SCAN run on Al3GaO12Y4 in P-1, No. 2 (remark: doubtful: it includes the strain energy of another functional's geometry) finished: ΔE_f = -3.58 eV/atom
LDA run on Cu3Pd4Pt in Pmma, No. 51, neutral copper-site vacancy (V_{Cu}) (site 1 of 3), 32 atoms per supercell finished: near-Fermi-level density of states (DOS, window half-width ≈ 0.4 eV) = 0.992 states/eV per atom
HSE06 run on MgPb4S2Se3 in R3m, No. 160, (11-20)-oriented surface, 8.3 Å thick (remark: doubtful: the cells may differ in a second way, such as a distortion that only some of them made, so their differences needn't come from the stated change) finished: computed energy gap = 2.19 eV
HSE06 run on HfMgZr6 in P4/mmm, No. 123 finished: near-Fermi-level density of states (DOS, window half-width ≈ 0.4 eV) = 0.942 states/eV per atom
r2SCAN run on CdP2Si chalcopyrite, nickel substitutional on cadmium (Ni_{Cd}), 1 in every 10 substituted finished: substitutional energy = 0.98 eV
r2SCAN run on Ca6Ge2O in P21/c, No. 14, neutral interstitial nitrogen (N_{i}), 36 atoms per supercell (remark: doubtful) finished: total spin moment per cell = 1 Bohr magnetons
PBEsol run on Ag3Au2Cu2 in Cmmm, No. 65 (remark: without LO-TO splitting) finished: highest Γ-point phonon frequency = 241 cm⁻¹
r²SCAN+SOC run on ordered LaP0.8Sb0.2 in C2/m, No. 12, (1 0 0)-oriented surface, 12.4 Å thick (remark: doubtful: the gap is so narrow that the bands may be crossed or inverted) finished: computed smallest valence-to-conduction band gap at the same k-point = 0.059 eV